DFT results

GGA-PBEsol gives GaAl3N3As (Pm) an electronic DOS in a window of about ±0.2 eV centered on the Fermi energy of 0.074 states/eV per atom. MS2 predicts that NbIrLi (P-62m) (remark: doubtful) has an electronic DOS in a window of about ±0.2 eV centered on the Fermi energy of 0.768 states/eV per atom. HISS gives Ga5N4As (No. 44) (on the lattice of Al5N4As) an electronic DOS in a window of about ±0.2 eV centered on the Fermi energy of 0.035 states/eV per atom. LDA predicts that Hg5SSe4 (I4/mmm) has an electronic DOS in a window of about ±0.2 eV centered on the Fermi energy of 0.481 states/eV per atom. optB88-vdW gives Ti3Se4Te2 (No. 156) (on the lattice of Hf3Se4Te2) (remark: doubtful: the average over energy may be far from the value at the Fermi level itself, and can even change the other way) an electronic DOS in a window of about ±0.2 eV centered on the Fermi energy of 0.457 states/eV per atom. r²SCAN gives ordered Sn0.4Si0.2Ge0.4 (No. 160) (at 8 GPa) an electronic DOS in a window of about ±0.2 eV centered on the Fermi energy of 0.103 states/eV per atom. GGA-PBEsol gives L12 titanium trialuminide (+4.5% shear strain between [110] and [001]) an electronic DOS in a window of about ±0.2 eV centered on the Fermi energy of 0.592 states/eV per atom, a mean Fermi velocity ⟨vF⟩ of 5.080 10⁵ m/s, a strain energy Es of 8.191 meV atom⁻¹ and a τ_shear of 3.819 GPa. optB86b-vdW predicts that Ra2LaOsO6 (No. 225) (remark: not the ground state) has an electronic DOS in a window of about ±0.2 eV centered on the Fermi energy of 0.251 states/eV per atom, a spin polarization P close to the Fermi level of 56.12 % and a highest spin moment of any atom of 1.903 μ_B.